With HSE06 ΔSCF on r2SCAN geometries, we obtain for the Oᵢ-Ga_Ge complex in diamond-cubic Ge (Fd3̄m, #227) (at the measured lattice, charge -1, atom: O with 2 Ge at 1.79 to 1.81 Å, part of the defect) (remark: such values missed their lab check; one k-point can split like atoms by about 0.3 eV) an O 1s BE shift referenced to the O_i defect with charge 0 of -0.32 eV.
Calculations on Clᵢ in c-BN (charge +1, no free-carrier scattering, 1e20 defects/cm³) with PBEsol (partly with r2SCAN force constants) + T-matrix and Boltzmann transport (remark: the same calculation in r2SCAN missed its lab check on dopants that give free carriers; the defect's scattering is probably a little low; from a small supercell, whose images affect the defect strongly; rough, as an atom is too loosely held to be harmonic; rough, as its distortion may be an artifact of one k-point) yield a mean defect scattering rate of 3 THz phonons of 33 ns⁻¹, a mean defect scattering rate of 4 THz phonons of 19 ns⁻¹, a mean defect scattering rate of 6 THz phonons of 20 ns⁻¹, a mean defect scattering rate of 8 THz phonons of 150 ns⁻¹, a mean defect scattering rate of 12 THz phonons of 200 ns⁻¹ and a mean defect scattering rate of 16 THz phonons of 160 ns⁻¹.
Calculations on a Ga atom (neighbours O at 1.88, 1.91 and 1.91 Å; nearest metal Ga at 3.00 Å; 3.88 Å from the defect) with the most spin in its sphere at an O vacancy holding one H (charge 0; as H on metal; the missing O was bonded to 3 Ga; nearest metals Ga at 1.9 Å, Ga at 2.1 Å, Ga at 2.1 Å, Ga at 3.1 Å and Ga at 3.6 Å) in amorphous form of Ga₂O₃ with LAK on r2SCAN geometries (remark: a learned potential made the glass; this form is never the stable one in HSE06) yield a local s spin magnetization inside the PAW sphere of 0.217 electrons, a p spin population ρ_p inside the atom's PAW sphere of 0.095 electrons and an on-site d spin population (PAW sphere) of 0.001 electrons.
Calculations on Nb_Ta in AlCTa₂ (P6₃/mmc, #194) with PBEsol on r2SCAN geometries (remark: not checked against measurements) yield a Nb impurity formation energy, referenced to bulk Nb and bulk Ta of -0.03 eV.
With hybrid DFT (HSE06), we obtain for Ge on Al's site next to S on N's site in wurtzite AlN (P63mc) (charge -1, spin 1/2, about Cs symmetry, nucleus: Al with 4 N at 1.86 to 1.91 Å, 4.79 Å from the atom with the most spin, mean of 3 alike) (remark: the isotropic part lacks core polarization) a ²⁷Al isotropic hyperfine coupling constant of 13.8 MHz and an axial part b of the aluminum-27 hyperfine interaction (A∥ = A_iso + 2b) of 0.84 MHz.
With DFT (PBEsol), we obtain for LaLuO₃ perovskite ((110) film at 0% biaxial strain, space group P-1, pseudocubic axes a ≤ b, single domain at 0 K and fixed strain) (remark: not checked against measurements) an out-of-plane ε_r between E = −1 and +1 MV/cm of 34.0, a field-induced polarization perpendicular to the film at 1 MV/cm of 2.93 μC/cm² and an electrostatic energy density stored at 1 MV/cm along the film normal of 1.47 J/cm³.
Calculations on Mn on Ga's site next to Sn on Ga's site in wurtzite GaN (P63mc) (charge +1, spin 2, about C1 symmetry, nucleus: Sn with 4 N at 2.02 to 2.05 Å, part of the defect, 3.27 Å from the atom with the most spin) with PBEsol on HSE06 geometries yield a site spin magnetisation (Voronoi-cell integration) of 0.013 electrons.
Calculations on the S_C-S_C complex in 4H-CSi (4H polytype, charge +1, spin 1/2, on the hexagonal site of C and the quasi-cubic site of C, about Cs symmetry, nucleus: C with 4 Si at 1.88 to 1.89 Å, 3.56 Å from the atom with the most spin, mean of 2 alike) with r2SCAN on HSE06 geometries yield a site spin magnetisation (Voronoi-cell integration) of 0.005 electrons.
With optB88-vdW//rev-vdW-DF2, we obtain for CH₃CH₂OH adsorbed on the Mo(110) surface precovered with 4.5 × 10^14 N(CH₃)₂/cm² (1.12 nm² cell) (remark: the same calculation in rev-vdW-DF2 missed its lab check on clean surfaces; the layer rearranges into a higher form than its reference, and a lower one may exist; it binds differently on the clean surface) an adsorption energy difference from the bare surface (positive if weaker) of 0.50 eV.
With DFT (r2SCAN), we obtain for vacancy-mediated migration of Ir in Ti (P6₃/mmc, #194) (on Ti's site, paired with a vacancy of Ti) a μ(Ir) at the transition state of 0 Bohr magnetons, a relaxation volume ΔV_rel at the transition state of -12.8 Å³ and a d_min(Ir-Ti) at the TS of 2.38 Å.
With RPBE on r2SCAN geometries, we obtain for vacancy-mediated migration of Ir in NNb (P6̄m2, #187) (on Nb's site, paired with a vacancy of Nb) (remark: not checked against measurements; activation energies built on it missed their lab check) a migration barrier within the (001) plane of 3.30 eV, an E_m (3D), upper bound of 3.93 eV and an energy of the highest solute–vacancy exchange transition state above the lowest-energy solute–vacancy pair of 3.14 eV.
Calculations on an added hydrogen atom in amorphous W₄N (mean over cells, at the highest saddle of the easiest endless path) with DFT (r2SCAN) (remark: a learned potential made the glass) yield a closest host-atom distance from H of 1.77 Å and a number of nearest neighbors of H of 3.
Calculations on Al(N(CH3)2)3 adsorbed on Al/Sc-terminated Al3Sc(111) precovered with 2.5 (Cp) per nm² (2.03 nm² cell) with rev-vdW-DF2 (remark: the surface itself rearranges) yield a shortest bond from adsorbate Al to surface Al of 2.79 Å, a shortest adsorbate-to-substrate Al–Sc bond distance of 2.97 Å, a shortest adsorbate-to-substrate N–Sc bond distance of 2.33 Å, a shortest adsorbate-to-substrate N–Al bond distance of 2.12 Å, a longest aluminum-nitrogen bond length in the adsorbate of 1.94 Å and a longest carbon-nitrogen bond length in the adsorbate of 1.48 Å.
Calculations on an extra Si atom in amorphous Ta40W35Si25 (relaxed from the largest voids, mean over sites) with RPBE on r2SCAN geometries (remark: the same calculation in r2SCAN missed its lab check; a learned potential made the glass; the glass settled further at some sites; single hops understate the barrier to diffusion) yield a minimum single-hop barrier of 0.98 eV and a saddle-point solution energy of the lowest-barrier hop vs. bulk Si of 1.08 eV.
Calculations on Ge at the Σ3 (112)[1-10] symmetric tilt grain boundary in fcc Rh (one solute atom per 0.71 nm²) with DFT (r2SCAN) (remark: not checked against measurements) yield a free-surface segregation energy, ΔE_seg^FS, relative to substitutional solute in bulk Rh, with the solute where cleavage leaves it (negative = segregation favored) of -0.97 eV.
Calculations on Ru(CH2CHCHCH2)(CO)3 adsorbed on Ru(0001) precovered with 10.1 H per nm² (1.59 nm² cell) with RPBE//rev-vdW-DF2 (remark: the same calculation in rev-vdW-DF2 missed its lab check on clean surfaces; a ligand is bound by another atom than usual; the search may have missed a lower arrangement of the layer) yield an adsorption energy (negative values indicate binding) of -0.80 eV and an adsorption energy difference from the bare surface (positive if weaker) of 0.81 eV.
Calculations on gaseous POBr3 (name: tribromooxophosphorus) with G0W0@ωB97X-D3(BJ)//ωB97X-D3(BJ) yield a binding energy of the occupied level numbered 7 from the HOMO, degenerate sets counted once of 19.2 eV.
Calculations on AlP (space group F-43m) doped with Sn to 1.5×10²¹ cm⁻³ (6.25% substitution of Al) (periodic array of neutral dopants, at the undoped r2SCAN lattice, no spin-orbit coupling) with HSE06 on r2SCAN geometries (remark: not checked against measurements) yield a rigid-band Fermi level above the CBM of the pristine host at the same electron density of 0.534 eV and a D(E_F) for rigid bands of the pure host at matched electron density of 5.2e+21 per eV per cm³.
With r2SCAN on HSE06 geometries, we obtain for the N_O-N_O complex in HfO₂ (Pca2₁, #29) (charge +3, spin 1/2, on the O site with 3 Hf at a mean 2.10 Å and the O site with 4 Hf at a mean 2.18 Å, about C1 symmetry, nucleus: Hf with 6 O at 1.96 to 2.35 Å and 2 N at 2.21 to 2.70 Å, 2.7 Å from the atom with the most spin) (remark: the electron may be partly the host's own) a site spin magnetisation (Voronoi-cell integration) of 0.032 electrons.
Calculations on an O atom (bonded to 1 Ga and 2 Zn; 3.79 Å from the defect) at an O vacancy (charge +2; the missing O was bonded to 1 Ga and 2 Zn; nearest metals Zn at 1.9 Å, Ga at 2.2 Å, Zn at 2.6 Å, Ga at 3.2 Å and Ga at 3.9 Å) in amorphous Ga-Zn oxide (Ga:Zn = 1:2) with LAK on r2SCAN geometries (remark: such values missed their lab check; a learned potential made the glass; includes a lasting rearrangement of the glass; the sign means little, as η is near 1) yield a C_Q (e²qQ/h) of ¹⁷O of 4.30 MHz.
Calculations on the product adduct in the gas-phase ligand-exchange reaction of Hf(CH₃)₂F₂ with Al(CH₃)₃ to give Hf(CH₃)₃F and Al(CH₃)₂F (singlet) with ωB97X-D3(BJ) yield a length of the Hf–F bond that is cleaved in the reaction of 2.15 Å, a Mayer bond order of the Hf–F bond broken in the reaction of 0.44, a length of the Al–C bond that is cleaved in the reaction of 2.02 Å, a Mayer bond order of the Al–C bond broken in the reaction of 0.85, a Hf–C distance (bond formed in the reaction) of 2.70 Å and a Hf-C Mayer bond order (bond formed by the reaction) of 0.25.
With r2SCAN+rVV10, we obtain for one N2 molecule in amorphous Y2O3 (at one cell's bottleneck, in a ring of 4 Y and 4 O atoms, centred 1.4 Å from the nearest atom of the undisturbed glass, closest contact N to O 2.30 Å, at the transition state) (remark: a learned potential made the glass; bonds of the glass change; one of the path's saddles is unconfirmed, so the barrier may be too low; a lower path may be missing) a net Bader charge on the molecule of -0.25 e, a separation of the bonded atoms in the molecule of 1.131 Å, a maximum host-atom displacement of 1.10 Å and a strain energy stored in the glass of 1.86 eV.
With harmonic transition-state theory on optB88-vdW//rev-vdW-DF2, we obtain for AlH–acac bond cleavage in AlH(acac)*, leaving AlH* and acac*, on Pt(111) (acac: acetylacetonate) (remark: the same calculation in rev-vdW-DF2 missed its lab check on barriers; DFT didn't follow the whole path) a log10 k_b (s⁻¹ per site, unit coverages) at 300 °C of 12.9.
Calculations on an O atom (neighbours Ga at 1.83 Å (which has 4 O), Zn at 2.00 Å (4 O), Zn at 2.04 Å (4 O), In at 2.22 Å (5 O)) in amorphous In-Ga-Zn oxide (In:Ga:Zn = 2:1:1) (defect-free, quenched sample 7, 1 eV broadening, energy scale calibrated to ZnO's measured peak) with LAK with a full core hole on r2SCAN geometries (remark: not checked against measurements; a learned potential made the glass) yield an O K-edge σ_abs at peak 1 of 3 of 0.83 Mb, an O K-edge absorption cross section at the 2nd of 3 peaks of 1.18 Mb and an O K-edge XANES peak cross-section (peak 3 of 3) of 0.60 Mb.